Calculated properties

[rev-vdW-DF2] bare hex-La2O3(0001), ordered monolayer of the thiol C6H6S (R-SH → RS* + H*, R = phenyl, H* on a surface anion), 2-molecule cell, 2.99 molecules/nm² (remark: includes a rearrangement of the surface): mean number of bonds to the surface = 3 per molecule, mean bond length from the molecule's S to the surface's La = 3.17 Å, bond length from the molecule's C to the surface's La = 3.36 Å
[rev-vdW-DF2] adsorbate-free RuAl(110), ordered monolayer of the thiol C2H6S (R-SH → RS* + ½ H2, R = ethyl), 2-molecule cell, 3.19 molecules/nm² (remark: r2SCAN+rVV10's magnetism here may be an artefact): mean number of bonds to the surface = 2 per molecule, mean bond length from the molecule's S to the surface's Ru = 2.35 Å
[rev-vdW-DF2] bare rutile SnO2(110), ordered monolayer of the phosphonic acid C6H7O3P (R-PO(OH)2 → RPO3H* + H*, R = phenyl, H* on a surface anion), 3.11 molecules per nm², 2 per cell (remark: sensitive to the slab's thickness; a proton has passed between the heads, so the equation gives their average form): mean number of bonds to the surface = 1.5 per molecule, mean bond length from the molecule's O to the surface's Sn = 2.10 Å
[rev-vdW-DF2] adsorbate-free AlN(10-10), ordered monolayer of the carboxylic acid C3H6O2 (R-COOH → RCOO* + H*, R = ethyl, H* on a surface anion), 2-molecule cell, 4.32 molecules/nm²: mean number of bonds to the surface = 1.5 per molecule, mean bond length from the molecule's O to the surface's Al = 1.84 Å